Calculated properties

According to PBEsol on HSE06 geometries, nickel substituting for zirconium in m-O2Zr (charge -2, spin 1, about C1 symmetry, nucleus: Zr with 7 O at 1.97 to 2.33 Å, 3.8 Å from the atom with the most spin) (remark: hardly checked against measurements for such a metal; the isotropic part is numerically unsure by about 3 MHz; the isotropic part lacks core polarization) has a ⁹¹Zr Fermi contact term A_iso of -6.97 MHz.